Computed values

At the r²SCAN level, Mg on Si's site next to a vacancy of O in α-quartz SiO2 [P3221] (net spin 0 μB at charge +2 and 1 μB at charge +1, in a metastable form at charge +1) (remark: it has rearranged away from the named sites; an unsure charge correction; one vibration describes it poorly; such values missed their lab check) shows an effective phonon frequency ħΩ for charge state +2 in the +2/+1 configuration coordinate diagram of 40 meV, a Huang-Rhys parameter for charge state +1, from the relaxed geometry of charge state +2 of 190, an effective phonon frequency ħΩ for charge state +1 in the +2/+1 configuration coordinate diagram of 22 meV and an emission FWHM at 0 K for electron capture in charge state +2 of 0.78 eV.
At the r²SCAN level, Zn on Zr's site in monoclinic ZrO2 [P21/c] (net spin 1 μB at charge -1 and 0 μB at charge -2) (remark: one charge is never the lowest (negative U); such values missed their lab check) shows an effective phonon frequency ħΩ for charge state -1 in the -1/-2 configuration coordinate diagram of 28 meV, a Franck–Condon relaxation energy in charge state -2 after a vertical transition from charge state -1 of 1.10 eV, a Huang-Rhys parameter for charge state -2, from the relaxed geometry of charge state -1 of 26, an effective phonon frequency ħΩ for charge state -2 in the -1/-2 configuration coordinate diagram of 36 meV and an emission FWHM at 0 K for electron capture in charge state -1 of 0.59 eV.
At the HSE level, a substitutional Mn impurity at the Hf site (Mn_Hf) in HfSiO₄ [#141] (net spin 5 μB at charge +2 and 4 μB at charge +1) (remark: the spin is unsure; one vibration describes it poorly; such values missed their lab check) shows an effective phonon frequency ħΩ for charge state +2 in the +2/+1 configuration coordinate diagram of 25 meV, a Huang-Rhys parameter for charge state +1, from the relaxed geometry of charge state +2 of 45, an effective phonon frequency ħΩ for charge state +1 in the +2/+1 configuration coordinate diagram of 33 meV and an emission FWHM at 0 K for electron capture in charge state +2 of 0.52 eV.
According to HSE, a substitutional La impurity at the Hf site (La_Hf) in HfZrO₄ [#7] (net spin 2 μB at charge +1 and 1 μB at charge 0) (remark: the same atoms are lower as another defect; such values missed their lab check) has an effective phonon frequency ħΩ for charge state +1 in the +1/0 configuration coordinate diagram of 27 meV, a Franck–Condon relaxation energy in charge state 0 after a vertical transition from charge state +1 of 1.42 eV, a Huang-Rhys parameter for charge state 0, from the relaxed geometry of charge state +1 of 41, an effective phonon frequency ħΩ for charge state 0 in the +1/0 configuration coordinate diagram of 30 meV and an emission FWHM at 0 K for electron capture in charge state +1 of 0.58 eV.
At the r²SCAN level, a vacancy of Ga next to interstitial H in beta-Ga2O3 [C2/m] (on the Ga site with 4 O neighbours at a mean 1.84 Å, net spin 2 μB at charge 0 and 1 μB at charge -1, in a metastable form at charge 0) (remark: one charge is never the lowest (negative U); the spin is unsure; such values missed their lab check) shows an effective phonon frequency ħΩ for charge state 0 in the 0/-1 configuration coordinate diagram of 28 meV, a Franck–Condon relaxation energy in charge state -1 after a vertical transition from charge state 0 of 1.05 eV, a Huang-Rhys parameter for charge state -1, from the relaxed geometry of charge state 0 of 24, an effective phonon frequency ħΩ for charge state -1 in the 0/-1 configuration coordinate diagram of 37 meV and an emission FWHM at 0 K for electron capture in charge state 0 of 0.53 eV.
At the r²SCAN level, C on O's site in alpha-Al2O3 [R-3c] (net spin 1 μB at charge +5 and 0 μB at charge +4, in a metastable form at charge +4) (remark: it has rearranged away from the named sites; one charge is never the lowest (negative U); the same atoms are lower as another defect; an unsure charge correction; one charge would lose its carrier to a band; such values missed their lab check) shows an effective phonon frequency ħΩ for charge state +5 in the +5/+4 configuration coordinate diagram of 50 meV, a Franck–Condon relaxation energy in charge state +4 after a vertical transition from charge state +5 of 2.25 eV, a Huang-Rhys parameter for charge state +4, from the relaxed geometry of charge state +5 of 33, an effective phonon frequency ħΩ for charge state +4 in the +5/+4 configuration coordinate diagram of 63 meV and an emission FWHM at 0 K for electron capture in charge state +5 of 0.85 eV.
According to r²SCAN, interstitial F in bixbyite In2O3 [Ia-3] (net spin 1 μB at charge 0 and 0 μB at charge -1) (remark: one vibration describes it poorly; such values missed their lab check) has an effective phonon frequency ħΩ for charge state 0 in the 0/-1 configuration coordinate diagram of 17 meV, a Huang-Rhys parameter for charge state -1, from the relaxed geometry of charge state 0 of 53 and an effective phonon frequency ħΩ for charge state -1 in the 0/-1 configuration coordinate diagram of 26 meV.
According to HSE, a substitutional Na impurity at the In site (Na_In) in zinc-blende InP [#216] (net spin 1 μB at charge -1 and 0 μB at charge -2) (remark: such values missed their lab check) has an effective phonon frequency ħΩ for charge state -1 in the -1/-2 configuration coordinate diagram of 12 meV, a Franck–Condon relaxation energy in charge state -2 after a vertical transition from charge state -1 of 0.32 eV, a Huang-Rhys parameter for charge state -2, from the relaxed geometry of charge state -1 of 23, an effective phonon frequency ħΩ for charge state -2 in the -1/-2 configuration coordinate diagram of 13 meV and an emission FWHM at 0 K for electron capture in charge state -1 of 0.16 eV.